Calculated properties

formula; symmetry; system; functional; remark; γ_surf [J/m2]; measured
rutile-type O2Si(110) surface; -; d_slab = 12.0 Å; PBE+D3; doubtful: it includes the strain energy of another functional's geometry; 1.60; O2Si (amorphous): mean surface energy 0.259 J/m² (296 K, surface enthalpy, dried precipitated silica gel, heat of solution calorimetry)
B2 MnPd(110) surface; -; d_slab = 17.4 Å; DFT-PBEsol; not the ground state; 1.56; -
zircon-type O4VY(110) surface; -; d_slab = 7.5 Å; RPBE; doubtful: it includes the strain energy of another functional's geometry; 0.51; -
N2TiZr(110) surface; P4/mmm; d_slab = 4.5 Å; DFT-PBE; -; 1.30; -
L11 NiCu; R-3m; (10-10) surface, 5.7 Å film; EAM (force field); -; 2.81; -
Cu2Zn(100) surface; I4/mmm; d_slab = 3.9 Å; PET-OMat-S (machine-learned potential); -; 1.48; -
rock-salt TiN; Fm-3m; (001) surface, 10.5 Å film; PET-OMat-S (machine-learned potential); -; 1.13; -
D022 VNi3; I4/mmm; (100) surface, 5.2 Å film; DFT-PBEsol; -; 3.06; -
wurtzite MgTe(11-20) surface; -; d_slab = 9.2 Å; PET-OMAD-S+D3(BJ) (machine-learned potential); -; 0.50; -
As3Nb2P(010) surface; Cm; d_slab = 6.7 Å; rev-vdW-DF2; doubtful: it includes the strain energy of another functional's geometry; 1.84; -
FeO6Ta2(100) surface; P4_2/mnm; d_slab = 9.6 Å; AM05; doubtful: it includes the strain energy of another functional's geometry; 1.08; -
Hf2N3Ti(100) surface; C2/m; d_slab = 13.2 Å; DFT-PBEsol; -; 1.81; -
NiSi4Ti(11-20) surface; R-3m; d_slab = 5.5 Å; DFT-PBEsol; -; 1.69; -
LaNi2Ge2; I4/mmm; (100) surface, 8.3 Å film; PET-OMat-S (machine-learned potential); -; 1.14; -
PbSrTe2(11-20) surface; R-3m; d_slab = 7.1 Å; DFT-PBEsol; doubtful: it includes the strain energy of another functional's geometry; 0.63; -
C2SiW(11-20) surface; P3m1; d_slab = 6.2 Å; DFT-r2SCAN; doubtful: it includes the strain energy of another functional's geometry; 2.09; -
L12-ordered Au3Cu(111) surface; -; d_slab = 11.5 Å; DFT-PBE; doubtful: it includes the strain energy of another functional's geometry; 0.80; -
Al2AsIn2N3(010) surface; Cm; d_slab = 3.5 Å; PET-MAD-S 1.6+D3(BJ) (machine-learned potential); -; 0.74; -
Ag3Pd(100) surface; Pnnm; d_slab = 7.5 Å; EAM (force field); -; 1.08; -
NiAs-type ScTe(10-10) surface; -; d_slab = 7.0 Å; DFT-PBEsol; -; 0.68; -
ferroelectric LiNbO3; R3c; (11-20) surface, 5.1 Å film; PET-OMAD-S (machine-learned potential); -; 0.95; -
Hg2Na(10-10) surface; P6/mmm; d_slab = 9.0 Å; DFT-PBE; -; 0.35; -
HfSe4Ti(010) surface; P2_1/m; d_slab = 7.7 Å; RPBE; doubtful: it includes the strain energy of another functional's geometry; 0.25; -
CoFePt(100) surface; Imm2; d_slab = 3.9 Å; EAM (force field); -; 2.74; -